Simulation summary

HSE06+D3(BJ) gives AgGaSbCl [No. 160] a calculated VBM–CBM gap of 1.2 eV.
GLLB-SC predicts that Cd4MgZn3Se3Te5 [Pm] has a calculated VBM–CBM gap of 1.4 eV.
GGA-PBEsol gives CuAu-ordered Al₀.₅Ga₀.₅N a calculated VBM–CBM gap of 2.8 eV.
GGA-PBE gives the (11-20) surface of Sn4PbS3Te2 [R3m] (6.5 Å film) a calculated VBM–CBM gap of 0.5 eV.
HSE06@PBE predicts that a 2D sheet of Sn₃S₂Se₄ [No. 8] (2 layers) has a calculated VBM–CBM gap of 1.4 eV.
HSE06 hybrid DFT gives magnesium oxide a calculated VBM–CBM gap of 6.4 eV. Measurements on MgO (Fm-3m) find a band gap of 7.8 eV (rock-salt, approximate).
GGA-PBEsol predicts that NaGaGe₂O₆ pyroxene has a calculated VBM–CBM gap of 2.8 eV.
revPBE predicts that iron(II) oxide(101) surface [No. 131] (4.8 Å film) (remark: not the ground state) has a calculated VBM–CBM gap of 0.0 eV.